Calculated properties

HSE06 hybrid DFT gives BaGaAlSe₄ in P4/nbm, #125 a computed bandgap of 2.9 eV.

HSE06 hybrid DFT predicts that HfZr₃Ni₂ in P4mm, #99 has a computed bandgap of 0.0 eV.